Calculated properties

Q: What does PET-MAD (a learned potential, unrelaxed) give for Sb substituting for Si in atomic plane 4 of the interface between amorphous Ti0.33(Si,Ge)0.67 and Si0.5Ge0.5 (site 1, coordinated by 2 Ge and 2 Si, sample 3)?
A: The segregation energy from the bulk is 0.0308 eV.

Task: estimate the PET-MAD (a learned potential, unrelaxed) result for B substituting for Si in atomic plane 2 of the interface between amorphous Ti0.50(Si,Ge)0.50 and Si0.5Ge0.5 (site 1, coordinated by 1 Ge and 3 Si, sample 13).
Answer: segregation energy from the bulk 0.139 eV

Task: estimate the r2SCAN (our DFT code, on VASP's structure) result for P for Ge in plane 5 (site 3, with 3 Ge and 1 Si as neighbours) at a contact of amorphous Ti0.50(Si,Ge)0.50 on Si0.5Ge0.5, sample 9.
Answer: segregation energy from the bulk -0.172 eV and shift of the electron barrier -0.776 eV

Task: estimate the r2SCAN (VASP, relaxed) result for the indium impurity occupying silicon site 1 in plane 3, surrounded by 4 Si, at an amorphous Ti0.50Si0.50 contact on silicon (sample 7).
Answer: segregation energy from the bulk -0.7 eV, shift of the electron barrier 0.386 eV and volume added by the dopant 7.93 Å³

Task: estimate the r2SCAN (VASP, relaxed, k points: 4) result for Ga for Si in plane 4 (site 1, with 2 Ge and 2 Si as neighbours) at a contact of amorphous Ti0.50(Si,Ge)0.50 on Si0.5Ge0.5, sample 17.
Answer: segregation energy from the bulk -0.29 eV, shift of the electron barrier 0.748 eV and volume added by the dopant -0.166 Å³

Q: What does r2SCAN (VASP, relaxed) give for S_Ge at the a-Ti0.50(Si,Ge)0.50/Si0.5Ge0.5 contact (plane 3, site 8, 3 Ge + 1 Si neighbours, wide sample 1)?
A: The segregation energy from the bulk is -1.60 eV, the shift of the electron barrier is -0.414 eV and the volume added by the dopant is 3.16 Å³.